{"formula": "clean ruthenium (0001) surface", "case": "reaction [C8H17S]* + Ru(tmm)(CO)3 → [C8H17S]Ru(tmm)(CO)2* + CO (Ru(tmm)(CO)3 = tricarbonyl(trimethylenemethane)ruthenium) at a full inhibitor layer of 1-octanethiol (bound by OctSH → C8H17S* + ½ H2; 5.7 per nm²), supercell area 1.57 nm², p_gas = 10 Pa", "xc": "transition-state theory on r2SCAN+rVV10", "remark": "not checked against measurements; from a constrained structure, not a true saddle; the final products' energy is unknown; with estimated vibrations", "log10 of the net rate per site in s⁻¹ at 150 °C, for this reaction in the absence of competing ones": -37.1, "log10 of the net rate per site in s⁻¹ at 250 °C, for this reaction in the absence of competing ones": -30.3, "log10 of the net rate per site in s⁻¹ at 350 °C, for this reaction in the absence of competing ones": -25.6}
{"formula": "a-Si3N4 with an areal density of 4.3 per nm² for NH2 and 4.3 per nm² for NH", "case": "reaction N-H* + Si(NCO)4 → N-Si(NCO)3* + HNCO, supercell area 1.16 nm², p_gas = 10 Pa", "xc": "transition-state theory on optB88-vdW//r2SCAN+rVV10", "remark": "r2SCAN+rVV10 missed its lab check on sticking probabilities; its edge-sharing tetrahedra may be unusually reactive; one patch of a glass that a learned potential made; the slab has a lower form", "log10 of the net rate per site in s⁻¹ at 150 °C, for this reaction in the absence of competing ones": 2.8, "log10 of the net rate per site in s⁻¹ at 250 °C, for this reaction in the absence of competing ones": 1.4, "log10 of the net rate per site in s⁻¹ at 350 °C, for this reaction in the absence of competing ones": 0.5, "log10 of the net rate per site in s⁻¹ at 450 °C, for this reaction in the absence of competing ones": -0.1}
{"formula": "clean tungsten (110) surface", "case": "reaction MoCl5 → MoCl4* + Cl* at a full inhibitor layer of octylphosphonic acid (bound by OctPO3H2 → PC8H18O3* + ½ H2; 5.4 per nm²), supercell area 1.48 nm², p_gas = 10 Pa", "xc": "transition-state theory on optB88-vdW//r2SCAN+rVV10", "remark": "not checked against measurements; an inhibitor lifts off the surface, over an unknown barrier; each molecule is taken to wait as the bound ion; from a constrained structure, not a true saddle; includes a rearrangement of the surface; the adsorbed precursor is ionized, so this holds only at about one per cell; the inhibitors move aside, over an unknown barrier; the top may be a constrained point on the way into the layer; with estimated vibrations", "log10 of the net rate per site in s⁻¹ at 250 °C, for this reaction in the absence of competing ones": -11.8, "log10 of the net rate per site in s⁻¹ at 400 °C, for this reaction in the absence of competing ones": -7.6, "log10 of the net rate per site in s⁻¹ at 550 °C, for this reaction in the absence of competing ones": -6.5}
{"formula": "amorphous SiO2 bearing 4.1 fluorine atoms per square nanometer", "case": "reaction F* + MoOCl4 → Cl* + MoOFCl3, supercell area 1.45 nm², p_gas = 10 Pa", "xc": "transition-state theory on optB88-vdW//r2SCAN+rVV10", "remark": "r2SCAN+rVV10 missed its lab check on sticking probabilities; a higher saddle may lie on the way; one patch of a glass that a learned potential made; the slab has a lower form", "log10 of the net rate per site in s⁻¹ at 150 °C, for this reaction in the absence of competing ones": -7.7, "log10 of the net rate per site in s⁻¹ at 250 °C, for this reaction in the absence of competing ones": -6.5, "log10 of the net rate per site in s⁻¹ at 350 °C, for this reaction in the absence of competing ones": -5.6, "log10 of the net rate per site in s⁻¹ at 450 °C, for this reaction in the absence of competing ones": -4.9}
{"formula": "bare Mo(110)", "case": "reaction MoO2Cl2 → MoO2Cl* + Cl* at a full inhibitor layer of benzenethiol (bound by PhSH → C6H5S* + ½ H2; 2.0 per nm²), less one molecule per cell,, 1.54 nm² cell, gas at 10 Pa", "xc": "transition-state theory on rev-vdW-DF2//r2SCAN+rVV10", "remark": "not checked against measurements; an upper limit; with estimated vibrations", "log10 of the net rate per site in s⁻¹ at 250 °C, for this reaction in the absence of competing ones": 4.2, "log10 of the net rate per site in s⁻¹ at 400 °C, for this reaction in the absence of competing ones": 4.2, "log10 of the net rate per site in s⁻¹ at 550 °C, for this reaction in the absence of competing ones": 4.1}
{"formula": "clean copper (111) surface", "case": "reaction Ru(tmm)(CO)3 → Ru(tmm)(CO)2* + CO* (Ru(tmm)(CO)3 = tricarbonyl(trimethylenemethane)ruthenium) at a full inhibitor layer of 1-hexyne (bound by BuCCH → C6H9* + ½ H2; 6.1 per nm²), supercell area 1.48 nm², p_gas = 10 Pa", "xc": "transition-state theory on optB88-vdW//r2SCAN+rVV10", "remark": "not checked against measurements; a surface atom is drawn up, over an unknown barrier; from a constrained structure, not a true saddle; its electronic state is in doubt; the final products' energy is unknown; with estimated vibrations", "log10 of the net rate per site in s⁻¹ at 150 °C, for this reaction in the absence of competing ones": -35.9, "log10 of the net rate per site in s⁻¹ at 250 °C, for this reaction in the absence of competing ones": -29.3, "log10 of the net rate per site in s⁻¹ at 350 °C, for this reaction in the absence of competing ones": -24.7}
{"formula": "amorphous Si2N2O surface terminated with 1.7 NH2, 3.4 OH and 3.4 NH groups per nm²", "case": "reaction O-H* + Mo(PhEt)2 → O-Mo(PhEt)(PhEt·H)* (Mo(PhEt)2 = bis(ethylbenzene)molybdenum), supercell area 1.18 nm², p_gas = 10 Pa", "xc": "transition-state theory on optB88-vdW//r2SCAN+rVV10", "remark": "r2SCAN+rVV10 missed its lab check on sticking probabilities; a higher saddle may lie on the way; a lower path may exist; an unconfirmed saddle; from a constrained structure, not a true saddle; its edge-sharing tetrahedra may be unusually reactive; one patch of a glass that a learned potential made; the product can fall back, so it assumes a further step that takes 1 s; the slab has a lower form", "log10 of the net rate per site in s⁻¹ at 150 °C, for this reaction in the absence of competing ones": -10.2, "log10 of the net rate per site in s⁻¹ at 250 °C, for this reaction in the absence of competing ones": -11.1, "log10 of the net rate per site in s⁻¹ at 350 °C, for this reaction in the absence of competing ones": -11.7, "log10 of the net rate per site in s⁻¹ at 450 °C, for this reaction in the absence of competing ones": -12.1}
{"formula": "amorphous Al2O3 with 7.2 OH per nm²", "case": "reaction O-[C8H11O2Si]* + MoCl5 → O-MoCl4* + [C8H11O2Si]Cl at a full inhibitor layer of trimethoxy(phenyl)silane (bound by SiPh(OMe)3 + H* → SiC8H11O2* + CH4O; 1.8 per nm²), 1.11 nm² cell, gas at 10 Pa", "xc": "transition-state theory on optB88-vdW//r2SCAN+rVV10", "remark": "not checked against measurements; a product has no bond to the surface, and might desorb; an unconfirmed saddle; one patch of a glass that a learned potential made; other bonds change too; the separated products may be too high; the slab has a lower form; with estimated vibrations", "log10 of the net rate per site in s⁻¹ at 250 °C, for this reaction in the absence of competing ones": -0.8, "log10 of the net rate per site in s⁻¹ at 400 °C, for this reaction in the absence of competing ones": -0.9, "log10 of the net rate per site in s⁻¹ at 550 °C, for this reaction in the absence of competing ones": -0.8}
{"formula": "clean TiN(100)", "case": "reaction [I]* + Ru(EtCp)2 → EtCp* + [I]Ru(EtCp) (Ru(EtCp)2 = bis(ethylcyclopentadienyl)ruthenium) at a full inhibitor layer of iodoethane (bound by EtI → C2H5* + I*; 1.7 per nm²), supercell area 1.78 nm², p_gas = 10 Pa", "xc": "transition-state theory on rev-vdW-DF2//r2SCAN+rVV10", "remark": "not checked against measurements; no saddle was found; the products lie above the transition state; with estimated vibrations", "log10 of the net rate per site in s⁻¹ at 150 °C, for this reaction in the absence of competing ones": -24.6, "log10 of the net rate per site in s⁻¹ at 250 °C, for this reaction in the absence of competing ones": -16.8, "log10 of the net rate per site in s⁻¹ at 350 °C, for this reaction in the absence of competing ones": -13.1}
{"formula": "amorphous HfO2 with 6.7 OH/nm²", "case": "reaction O-H* + Hf(OiPr)4 → O-Hf(OiPr)3* + iPrOH (Hf(OiPr)4 = tetraisopropoxohafnium) at a full inhibitor layer of aniline (bound by aniline + OH* → C6H6N* + H2O; 4.2 per nm²), supercell area 1.19 nm², p_gas = 10 Pa", "xc": "transition-state theory on r2SCAN+rVV10", "remark": "not checked against measurements; a surface atom is drawn up, over an unknown barrier; an unconfirmed saddle; crowded by its periodic images; one patch of a glass that a learned potential made; with estimated vibrations", "log10 of the net rate per site in s⁻¹ at 150 °C, for this reaction in the absence of competing ones": -13.2, "log10 of the net rate per site in s⁻¹ at 250 °C, for this reaction in the absence of competing ones": -11.7, "log10 of the net rate per site in s⁻¹ at 350 °C, for this reaction in the absence of competing ones": -10.7}
{"formula": "Ru(0001) surface covered by disordered RuO2 with 3.8 OH/nm² (Ru native-oxide model)", "case": "reaction O-H* + Mo(NtBu)2(NMe2)2 → O-Mo(NtBu)2(NMe2)* + HNMe2 (Mo(NtBu)2(NMe2)2 = bis(tert-butylimido)bis(dimethylamido)molybdenum), supercell area 1.57 nm², p_gas = 10 Pa", "xc": "transition-state theory on r2SCAN+rVV10", "remark": "this method missed its lab check on sticking probabilities; a lower path may exist; includes a change of the surface's moments; one patch of a glass that a learned potential made", "log10 of the net rate per site in s⁻¹ at 150 °C, for this reaction in the absence of competing ones": 4.0, "log10 of the net rate per site in s⁻¹ at 250 °C, for this reaction in the absence of competing ones": 4.1, "log10 of the net rate per site in s⁻¹ at 350 °C, for this reaction in the absence of competing ones": 4.1, "log10 of the net rate per site in s⁻¹ at 450 °C, for this reaction in the absence of competing ones": 4.0}
{"formula": "bare Co(0001)", "case": "reaction C2H5O* + H2 → EtOH + H* at a full inhibitor layer of ethanol (bound by EtOH → C2H5O* + ½ H2; 5.4 per nm²), 1.47 nm² cell, gas at 10 Pa", "xc": "transition-state theory on r2SCAN+rVV10", "remark": "this method missed its lab check on layers' densities and losses; a bond of the adsorbed molecule is much longer than in the gas; the loss may only thin the layer", "log10 of the net rate per site in s⁻¹ at 150 °C, for this reaction in the absence of competing ones": -3.2, "log10 of the net rate per site in s⁻¹ at 250 °C, for this reaction in the absence of competing ones": -2.1, "log10 of the net rate per site in s⁻¹ at 350 °C, for this reaction in the absence of competing ones": -1.3, "log10 of the net rate per site in s⁻¹ at 450 °C, for this reaction in the absence of competing ones": -0.7}
{"formula": "amorphous TiO2 (4.1 OH/nm²) after O-H* + RuCpEt(CO)2 → O-Ru(C5H5)(CO)2* + C2H6", "case": "reaction Ru(C5H5)(CO)2* + H2 → RuH(CO)2* + CpH, supercell area 1.46 nm², p_gas = 10 Pa", "xc": "transition-state theory on rev-vdW-DF2//r2SCAN+rVV10", "remark": "not checked against measurements; one patch of a glass that a learned potential made; with estimated vibrations", "log10 of the net rate per site in s⁻¹ at 150 °C, for this reaction in the absence of competing ones": -22.0, "log10 of the net rate per site in s⁻¹ at 250 °C, for this reaction in the absence of competing ones": -17.1, "log10 of the net rate per site in s⁻¹ at 350 °C, for this reaction in the absence of competing ones": -13.9, "log10 of the net rate per site in s⁻¹ at 450 °C, for this reaction in the absence of competing ones": -11.4}
{"formula": "wurtzite-structure (B4) CoO(0001) with 5.7 bridging OH per nm², standing in for the native oxide of cobalt", "case": "reaction HfCl4 → HfCl3* + Cl* at a full inhibitor layer of butylphosphonic acid (bound by BuPO3H2 → PC4H10O3* + H*; 2.8 per nm²), less one molecule per cell,, supercell area 1.40 nm², p_gas = 10 Pa", "xc": "transition-state theory on r2SCAN+rVV10", "remark": "not checked against measurements; from a constrained structure, not a true saddle; in the adsorbed product the ligand only bridges to the surface; no saddle was found; the product can fall back, so it assumes a further step that takes 1 s; with estimated vibrations", "log10 of the net rate per site in s⁻¹ at 150 °C, for this reaction in the absence of competing ones": -4.5, "log10 of the net rate per site in s⁻¹ at 250 °C, for this reaction in the absence of competing ones": -3.4, "log10 of the net rate per site in s⁻¹ at 350 °C, for this reaction in the absence of competing ones": -2.7}
{"formula": "clean NiAl(110)", "case": "reaction [C4H9S]* + Ru(EtCp)2 → EtCp* + [C4H9S]Ru(EtCp) (Ru(EtCp)2 = bis(ethylcyclopentadienyl)ruthenium) at a full inhibitor layer of butanethiol (bound by BuSH → C4H9S* + ½ H2; 6.5 per nm²), less one molecule per cell,, supercell area 0.92 nm², p_gas = 10 Pa", "xc": "transition-state theory on r2SCAN+rVV10", "remark": "not checked against measurements; a lower path may exist; an inhibitor lifts off the surface, over an unknown barrier; from a constrained structure, not a true saddle; the final products' energy is unknown; the reference layer relaxed to a lower form; with estimated vibrations", "log10 of the net rate per site in s⁻¹ at 150 °C, for this reaction in the absence of competing ones": -67.5, "log10 of the net rate per site in s⁻¹ at 250 °C, for this reaction in the absence of competing ones": -54.7, "log10 of the net rate per site in s⁻¹ at 350 °C, for this reaction in the absence of competing ones": -46.0}
{"formula": "hydroxylated (0001) surface of wurtzite ZnO with 5.6 bridging OH groups per nm²", "case": "reaction O-[C3H9Si]* + MoO2Cl2 → O-MoOCl2(O[C3H9Si])* at a full inhibitor layer of (dimethylamino)trimethylsilane (bound by SiMe3(NMe2) + H* → SiC3H9* + C2H7N; 2.8 per nm²), less one molecule per cell,, supercell area 1.44 nm², p_gas = 10 Pa", "xc": "transition-state theory on r2SCAN+rVV10", "remark": "not checked against measurements; an unconfirmed saddle; other bonds change too; the polar slab has an unscreened field; the product can fall back, so it assumes a further step that takes 1 s; with estimated vibrations", "log10 of the net rate per site in s⁻¹ at 250 °C, for this reaction in the absence of competing ones": -9.0, "log10 of the net rate per site in s⁻¹ at 400 °C, for this reaction in the absence of competing ones": -4.2, "log10 of the net rate per site in s⁻¹ at 550 °C, for this reaction in the absence of competing ones": -3.3}
{"formula": "amorphous MoO3 with 4.1 OH/nm² (model of the native oxide on Mo)", "case": "reaction Ru(tmm)(CO)3 → Ru(tmm)(CO)2* + CO (Ru(tmm)(CO)3 = tricarbonyl(trimethylenemethane)ruthenium) at a full inhibitor layer of (dimethylamino)trimethylsilane (bound by SiMe3(NMe2) + H* → SiC3H9* + C2H7N; 2.7 per nm²), supercell area 1.46 nm², p_gas = 10 Pa", "xc": "transition-state theory on rev-vdW-DF2//r2SCAN+rVV10", "remark": "not checked against measurements; one patch of a glass that a learned potential made; with estimated vibrations", "log10 of the net rate per site in s⁻¹ at 250 °C, for this reaction in the absence of competing ones": -16.1, "log10 of the net rate per site in s⁻¹ at 350 °C, for this reaction in the absence of competing ones": -13.4}
{"formula": "H-passivated Si(110) with a single H bonded to every outermost Si atom", "case": "reaction Si-H* + Ge2H6 → Si-GeH2(GeH3)* + H2, supercell area 1.25 nm², p_gas = 10 Pa", "xc": "transition-state theory on optB88-vdW//r2SCAN+rVV10", "remark": "r2SCAN+rVV10 missed its lab check on sticking probabilities; a lower path may exist; with estimated vibrations", "log10 of the net rate per site in s⁻¹ at 150 °C, for this reaction in the absence of competing ones": -24.8, "log10 of the net rate per site in s⁻¹ at 250 °C, for this reaction in the absence of competing ones": -19.8, "log10 of the net rate per site in s⁻¹ at 350 °C, for this reaction in the absence of competing ones": -16.4, "log10 of the net rate per site in s⁻¹ at 450 °C, for this reaction in the absence of competing ones": -13.9}
{"formula": "(0001) face of 4H-SiC with a single OH on every outermost silicon", "case": "reaction Ru(dmbd)(CO)3 → Ru(dmbd)(CO)2* + CO (Ru(dmbd)(CO)3 = tricarbonyl(2,3-dimethylbutadiene)ruthenium), supercell area 0.98 nm², p_gas = 10 Pa", "xc": "transition-state theory on rev-vdW-DF2//r2SCAN+rVV10", "remark": "this method missed its lab check on sticking probabilities; from a constrained structure, not a true saddle; on the hexagonally stacked one of this polytype's two terraces; with estimated vibrations", "log10 of the net rate per site in s⁻¹ at 150 °C, for this reaction in the absence of competing ones": -22.4, "log10 of the net rate per site in s⁻¹ at 250 °C, for this reaction in the absence of competing ones": -18.8, "log10 of the net rate per site in s⁻¹ at 350 °C, for this reaction in the absence of competing ones": -16.2, "log10 of the net rate per site in s⁻¹ at 450 °C, for this reaction in the absence of competing ones": -14.3}
{"formula": "hexagonal La2O3(0001) surface with a hydroxyl density of 10.0 OH/nm²", "case": "reaction O-H* + HfCp(NMe2)3 → O-Hf(NMe2)3* + CpH (HfCp(NMe2)3 = (cyclopentadienyl)tris(dimethylamido)hafnium), supercell area 1.20 nm², p_gas = 10 Pa", "xc": "transition-state theory on ωB97M-V//r2SCAN+rVV10", "remark": "r2SCAN+rVV10 missed its lab check on sticking probabilities; a lower path may exist; includes a rearrangement of the surface; other bonds change too; the slab has a lower form; the surface has many forms, and lower ones may exist; with estimated vibrations", "log10 of the net rate per site in s⁻¹ at 150 °C, for this reaction in the absence of competing ones": 2.4, "log10 of the net rate per site in s⁻¹ at 250 °C, for this reaction in the absence of competing ones": 0.9, "log10 of the net rate per site in s⁻¹ at 350 °C, for this reaction in the absence of competing ones": -0.2, "log10 of the net rate per site in s⁻¹ at 450 °C, for this reaction in the absence of competing ones": -0.9}